Computed values

Task: estimate the EAM (force field) result for Fe3Ni2 (P4/mmm) (+2% biaxial strain in the (001) plane, other dimensions held) (remark: doubtful: it relaxed to a cell whose proportions differ from the given one's by over 8%).
Answer: E(ε) − E(0) 10.44 meV/atom and avg. in-plane stress (+ = tension) 6.777 GPa

Q: What does Stillinger-Weber (force field) give for ordered CdSe0.75S0.25 (P-43m, cubic) (biaxial ε∥ = -0.5%, (001) plane)?
A: The E(ε) − E(0) is 0.422 meV/atom and the avg. in-plane stress (+ = tension) is -0.500 GPa.